DFT results

formula, symmetry, case, theory, remark, result
Sc2OSe2, "C2/m, monoclinic", (010)-oriented surface, DFT-r2SCAN, about 1.2 eV more on a face of like energy, depth of the valence band maximum below the vacuum level in semilocal DFT 4.95 eV; semilocal EA 3.54 eV
AlTc2Ti3, "P4/mmm, tetragonal", -, DFT-r2SCAN, -, total magnetic moment per atom 0.00 μB/atom
FeNb3Se6, P6322, (0001) surface, DFT-r2SCAN, -, work function 4.29 eV
GaRu4Zr3, "P4/mmm, tetragonal", -, DFT-r2SCAN, -, average volume per atom 16.4 Å3/atom